K2Cd2Ge2O7 [P-31m] by r²SCAN -> ab-plane hole mass 1.7 m0, c-axis hole effective mass 23 m0